Simulation summary

Within PET-OMat-S (machine-learned potential), AlIn2AsSb2 (P3m1) (+3% biaxial strain in the (0001) plane, other dimensions held) is found to have a lowest optical phonon frequency at Γ (imaginary shown as negative) of 36.24 cm^-1.
SnSi4Ge5 (R3m) was studied in DFT (PBE), where its density of electronic states g(E) within roughly 0.2 eV on either side of the Fermi level equals 0.054 states/eV per atom.
Within r2SCAN meta-GGA, PbCs2GeO4 (C2) is found to have an effective mass of electrons of 1.21 m_0.
Within PET-OMat-S (machine-learned potential), LiNiSe2S2 (P2/m) is found to have a Hill shear modulus of 18.89 GPa and a Young's modulus (Voigt–Reuss–Hill average) of 50.49 GPa.
Mg5Se4Te (Imm2) was studied in DFT (PBEsol), where its effective mass of electrons equals 0.18 m_0.
Ga3Sc2AlPN5 (P3) (+4.5% biaxial strain in the (11-20) plane) was studied in GW (G0W0 from PBE), where its computed minimum direct band gap equals 2.975 eV.
Cu2SrO2 (I41/amd) (+2% biaxial strain in the (110) plane, other dimensions held) was studied in rigid-ion Morse (force field) (remark: doubtful: it relaxed to a cell whose proportions differ from the given one's by over 8%), where its total energy per atom referenced to zero strain equals 5.765 meV per atom and its average in-plane stress (tensile positive) equals 3.173 GPa.
Ta2CSi (Pmc21) was studied in r2SCAN+SOC, where its density of electronic states g(E) within roughly 0.2 eV on either side of the Fermi level equals 0.282 states/eV per atom.
Within DFT (PBE), BiNaSe2 (Fd-3m) is found to have a volume of 27 Å³/atom.
ZnCoLa4O8 (Cmmm) was studied in PBE+U, where its heat of formation equals -3.1 eV/atom.
trigonal Mg3Sb2 (+1% biaxial strain in the (11-20) plane, other dimensions held) was studied in DFT (PBEsol) (remark: doubtful: the gap is so narrow that the bands may be crossed or inverted), where its computed minimum direct band gap equals 1.014 eV.
Within DFT (PBEsol), Mg2SSe (P-4m2) (+2% biaxial strain in the (001) plane) is found to have a total energy per atom referenced to zero strain of 2.425 meV per atom and an average in-plane stress (tensile positive) of 0.774 GPa.
Within DFT (PBE), Fe3Co2 (C2/m) (+1% biaxial strain in the (010) plane) is found to have a net magnetic moment μ of 2.3 μ_B/atom.
Within BLYP+D3, Ga4Sb3As (Cm) (+2% biaxial strain in the (001) plane, other dimensions held) is found to have a total energy per atom referenced to zero strain of 7.753 meV per atom and an average in-plane stress (tensile positive) of 2.032 GPa.
W2VSi6 (Fmmm) was studied in DFT (PBE), where its density of electronic states g(E) within roughly 0.2 eV on either side of the Fermi level equals 0.322 states/eV per atom.
Within PET-OMat-S (machine-learned potential), Al7CuRu8 (I4/mmm) is found to have a lowest optical phonon frequency at Γ (imaginary shown as negative) of 73.69 cm^-1.